{"formula": "rutile GeO2", "case": "complex formed by an As-for-Ge substitution and an O-site vacancy, charge 0, spin 1/2, about Cs symmetry, nucleus: Ge with 5 O at 1.87 to 1.96 Å, with the most spin", "xc": "DD-PBE0 on HSE06 geometries", "remark": "this charge is never the stable one; the isotropic part lacks core polarization", "a_iso(⁷³Ge) [MHz]": -716, "uniaxial part (A∥ − A_iso)/2 of the Ge-73 hyperfine tensor [MHz]": -12.9}
{"formula": "Ge", "case": "complex formed by a substitutional Sn atom and H at an interstitial site, at the measured lattice, charge 0, spin 1/2, about C3v symmetry, nucleus: Ge with 4 Ge at 2.45 Å, 4.11 Å from the atom with the most spin, mean of 3 alike", "xc": "PBEsol on HSE06 geometries", "remark": "this charge is never the stable one; not a gapped ground state in this method; sensitive to the k-mesh; rough, as it's sensitive to the k-mesh; the isotropic part lacks core polarization", "a_iso(⁷³Ge) [MHz]": -2.96, "uniaxial part (A∥ − A_iso)/2 of the Ge-73 hyperfine tensor [MHz]": -0.24}
{"formula": "zinc-blende Si0.5Ge0.5", "sg": "F-43m", "case": "Ni-for-Si substitution, an ordered alloy, charge -2, spin 1, about C3v symmetry, nucleus: Ge with 4 Si at 2.40 to 2.41 Å, 6.05 Å from the atom with the most spin, mean of 6 alike", "xc": "DD-PBE0 on HSE06 geometries", "remark": "the isotropic part lacks core polarization", "a_iso(⁷³Ge) [MHz]": -5.37, "uniaxial part (A∥ − A_iso)/2 of the Ge-73 hyperfine tensor [MHz]": -0.64}